With r2SCAN meta-GGA, we obtain for an Al interstitial in diamond-cubic germanium (defect charge of +1) an on-site force constant of Al (in any direction) of 5.9 eV/Å². With HSE06 hybrid DFT, we obtain for an Al interstitial in zinc-blende Ge$_{0.5}$Si$_{0.5}$ (modeled as ordered, charge state q = +1) (remark: from a small supercell, whose images affect the defect strongly) an on-site force constant of Al (in any direction) of 7.4 eV/Å².